{"formula": "gaseous AlCl2(OtBu)", "case": "name: (tert-butoxo)dichloroaluminium", "xc": "binary-encounter-Bethe (BEB) theory on Hartree-Fock orbitals with an ωB97M-V threshold", "remark": "not checked against measurements", "total electron impact ionisation cross-section at 12 eV [Å²]": 0.284, "total electron impact ionisation cross-section at 15 eV [Å²]": 1.76, "total electron impact ionisation cross-section at 20 eV [Å²]": 6.32, "total electron impact ionisation cross-section at 30 eV [Å²]": 13.0, "total electron impact ionisation cross-section at 50 eV [Å²]": 18.7, "total electron impact ionisation cross-section at 70 eV [Å²]": 20.0}
{"formula": "gaseous WCl5(OH)", "case": "name: pentachloro(hydroxo)tungsten", "xc": "binary-encounter-Bethe (BEB) theory on Hartree-Fock orbitals with an ωB97M-V threshold", "remark": "not checked against measurements; Hartree-Fock's electronic state may differ from DFT's", "total electron impact ionisation cross-section at 12 eV [Å²]": 0.112, "total electron impact ionisation cross-section at 15 eV [Å²]": 1.77, "total electron impact ionisation cross-section at 20 eV [Å²]": 6.40, "total electron impact ionisation cross-section at 30 eV [Å²]": 13.0, "total electron impact ionisation cross-section at 50 eV [Å²]": 18.7, "total electron impact ionisation cross-section at 70 eV [Å²]": 19.9}
{"formula": "gaseous CuF(OH)", "case": "name: fluoro(hydroxo)copper", "xc": "binary-encounter-Bethe (BEB) theory on Hartree-Fock orbitals with an ωB97M-V threshold", "remark": "not checked against measurements; Hartree-Fock's electronic state may differ from DFT's", "total electron impact ionisation cross-section at 12 eV [Å²]": 0.0363, "total electron impact ionisation cross-section at 15 eV [Å²]": 0.276, "total electron impact ionisation cross-section at 20 eV [Å²]": 1.11, "total electron impact ionisation cross-section at 30 eV [Å²]": 2.72, "total electron impact ionisation cross-section at 50 eV [Å²]": 4.45, "total electron impact ionisation cross-section at 70 eV [Å²]": 5.18}
{"formula": "gaseous GeCl3(OH)", "case": "name: trichloro(hydroxy)germane", "xc": "binary-encounter-Bethe (BEB) theory on Hartree-Fock orbitals with an ωB97M-V threshold", "remark": "not checked against measurements", "total electron impact ionisation cross-section at 12 eV [Å²]": 0.00411, "total electron impact ionisation cross-section at 15 eV [Å²]": 0.912, "total electron impact ionisation cross-section at 20 eV [Å²]": 3.88, "total electron impact ionisation cross-section at 30 eV [Å²]": 8.19, "total electron impact ionisation cross-section at 50 eV [Å²]": 11.9, "total electron impact ionisation cross-section at 70 eV [Å²]": 12.8}